Calculated properties

formula, symmetry, functional, result
Mn2Ir5SiB2, P4/mbm, r2SCAN, mean Bader basin volume (Mn) 9.9 Å³; mean Bader basin volume (Ir) 16.9 Å³; mean Bader basin volume (Si) 8.5 Å³; mean Bader basin volume (B) 6.1 Å³
WMo14Al, "P4/mmm, No. 123", r2SCAN, mean Bader basin volume (W) 16.8 Å³; mean Bader basin volume (Mo) 15.9 Å³; mean Bader basin volume (Al) 9.5 Å³
Cs4PbGe3Br12, "Im-3m, No. 229", r2SCAN+rVV10, mean Bader basin volume (Cs) 40.7 Å³; mean Bader basin volume (Pb) 23.0 Å³; mean Bader basin volume (Ge) 17.0 Å³; mean Bader basin volume (Br) 38.6 Å³
Y3Ni6Si2, "Im-3m, No. 229", r2SCAN, mean Bader basin volume (Y) 15.4 Å³; mean Bader basin volume (Ni) 13.9 Å³; mean Bader basin volume (Si) 17.2 Å³
CaIrPdGa2, "P4/nmm, No. 129", r2SCAN, mean Bader basin volume (Ca) 13.5 Å³; mean Bader basin volume (Ir) 26.9 Å³; mean Bader basin volume (Pd) 21.4 Å³; mean Bader basin volume (Ga) 15.0 Å³
LiCeSn2Br8, "P2/m, No. 10", r2SCAN+U, mean Bader basin volume (Li) 4.3 Å³; mean Bader basin volume (Ce) 21.5 Å³; mean Bader basin volume (Sn) 24.0 Å³; mean Bader basin volume (Br) 41.3 Å³
ZrRuSb, "F-43m, No. 216", r2SCAN, mean Bader basin volume (Zr) 15.1 Å³; mean Bader basin volume (Ru) 22.1 Å³; mean Bader basin volume (Sb) 25.8 Å³
PrNiSb2, "P4/nmm, No. 129", r2SCAN, mean Bader basin volume (Pr) 21.3 Å³; mean Bader basin volume (Ni) 14.6 Å³; mean Bader basin volume (Sb) 30.0 Å³
CaIn3Sn2, Cmmm, r2SCAN, mean Bader basin volume (Ca) 15.0 Å³; mean Bader basin volume (In) 28.3 Å³; mean Bader basin volume (Sn) 30.1 Å³
Ba2CeS4, "Pbam, No. 55", r2SCAN+rVV10, mean Bader basin volume (Ba) 27.2 Å³; mean Bader basin volume (Ce) 19.0 Å³; mean Bader basin volume (S) 33.0 Å³
C7H6FNO4, "C2/c, No. 15", r2SCAN+rVV10, mean Bader basin volume (C) 8.4 Å³; mean Bader basin volume (H) 3.2 Å³; mean Bader basin volume (O) 16.8 Å³; mean Bader basin volume (N) 13.2 Å³; mean Bader basin volume (F) 17.0 Å³
ScZr4, I4/m, r2SCAN, mean Bader basin volume (Sc) 13.7 Å³; mean Bader basin volume (Zr) 25.8 Å³